DFT results

[r²SCAN+rVV10] organosilicate glass (SiCOH) with CH2 as a quarter of its bridges (modelled as Si32C16O48H32), reaction Si-C + H2S → Si-SH + H-C of one molecule with one Si-C bond, at one 1.86 Å bond picked as typical, with the attacked Si bonded to 2 O and 2 C, and the leaving C to 2 H and 2 Si at angles of 107°, 110° and 115° to the bond, with the molecule beside it, before it reacts (remark: the glass is a bond-switching model): distance between the attacked Si and the leaving C = 1.86 angstrom, Si–S distance (attacked atom to the molecule's S) = 4.73 angstrom, distance of the transferred hydrogen atom from the molecule's sulfur atom = 1.34 angstrom, separation between the departing carbon and the hydrogen being transferred = 3.64 angstrom
[r²SCAN+rVV10] Si28B24N54C8H10 model of amorphous SiBCN with 8 at.% hydrogen, reaction Si-C + CH3OH → Si-OCH3 + H-C of one molecule with one Si-C bond, at one 1.77 Å bond picked for a low product, with the attacked Si bonded to 2 N and 1 C, and the leaving C to 1 B and 2 Si at angles of 110° and 117° to the bond, in the product (remark: the glass is a bond-switching model; other bonds change too; the molecule splits at another bond first; the attacked bond doesn't fully break): distance between the attacked Si and the leaving C = 1.88 angstrom, Si–O distance (attacked atom to the molecule's O) = 1.64 angstrom, distance of the transferred hydrogen atom from the molecule's oxygen atom = 2.72 angstrom, separation between the departing carbon and the hydrogen being transferred = 1.11 angstrom